Computed values

When PbNiF6(10-10) surface in No. 148 (6.0 Å film) is calculated with HISS, the theoretical band gap is 4.3 eV. We ran HSE06 on Ta3Li2N5(100) surface in No. 12 (9.7 Å film) and found that its work function is 2.9 eV. We ran PBEsol on Ga4La3 in No. 71 and found that its elastic Debye temperature is 232.3 K. We ran r²SCAN+SOC on MgHfPtPd in F-43m and found that its density of states within about 0.2 eV of the Fermi level is 0.490 states/eV per atom and its mean Fermi velocity is 6.291 10⁵ m/s.